Computed values

Ti2Pt3Zn2 (space group R-3m, #166) / DFT-LDA (remark: doubtful: it includes the strain energy of another functional's geometry) / formation enthalpy -0.68 eV atom⁻¹